Computed values

We ran PBEsol on a sheet of Cs2S and found that its E_vac − E_CBM is 0.9 eV.
When rhombohedral C3Si7 in R3m (-0.75% biaxial strain in the (0001) plane) is calculated with PBE, the unit-cell parameter c is 44.28 Å, the calculated density is 2.894 g/cc, the mean nearest-neighbor separation is 1.986 Å, the shortest C–neighbor distance in the first coordination shell is 1.895 Å, the maximum first-shell C–neighbour separation r_max is 1.961 Å and the perpendicular strain ε⊥ along the (0001) normal is 0.430 %.
We ran PBEsol on tetragonal HfMnO6Sr2 in I4/m and found that its atomic volume is 12 Å³/atom.
We ran r2SCAN+rVV10 on tetragonal MgO2Sn in P4mm and found that its calculated energy band gap is 1.9 eV.
We ran PBEsol on tetragonal B2NP in P-4m2 and found that its hole conductivity effective mass (directional harmonic mean) is 0.264 m_0.
When RbKCa2F6 in Fm-3m is calculated with vdW-DF2, the me* is 0.54 m_0.
When monoclinic Ni5Pd2PtSi8 in Pm is calculated with RPBE (remark: doubtful: it includes the strain energy of another functional's geometry), the formation energy per atom is -0.4 eV per atom.
We ran PBEsol on rhombohedral Ga4InN5 in R-3m (-1% biaxial strain in the (0001) plane) and found that its perpendicular strain ε⊥ along the (0001) normal is 0.393 %.
We ran PBE on MgZnSe2 in R-3m (at 1 GPa) and found that its volumetric strain is -1.467 %.
We ran TASK on Ge2SSe in Pmn21 (+1.2% biaxial strain in the (010) plane) and found that its me* is 0.30 m_0.
When orthorhombic FeHSe2 in Pnnm is calculated with PBEsol, the density of states N(E) averaged over approximately EF ± 0.2 eV is 0.464 states/eV per atom, the degree of spin polarisation around EF is 10.16 % and the largest atomic spin magnetic moment is 0.643 μ_B.
We ran HSEsol on tetragonal Mg2SSe3Sn2 in I4/mmm (at 1 GPa) and found that its calculated energy band gap is 0.0 eV.
When orthorhombic HfS4Ti in Cmmm is calculated with TPSS (remark: doubtful: it includes the strain energy of another functional's geometry), the formation energy per atom is -1.3 eV per atom.
When tetragonal InSnTe2 in P4/mmm is calculated with LAK, the calculated energy band gap is 0.0 eV.
We ran PW91 on rhombohedral In2NSe in R-3m (on the lattice of In2NTe) and found that its density of states N(E) averaged over approximately EF ± 0.2 eV is 0.296 states/eV per atom and its mean magnitude of the group velocity on the Fermi surface is 8.242 10⁵ m/s.
When CdGeO3 in R-3c (-2% biaxial strain in the (0001) plane) is calculated with PBEsol, the me* is 0.19 m_0.